Simulation summary

[r²SCAN] NaTl2YF6 (C2/m): mean electron effective mass = 0.50 m_e
[r²SCAN] trigonal RbY(SeO4)2 (P-3m1, No. 164): mean electron effective mass = 0.60 m_e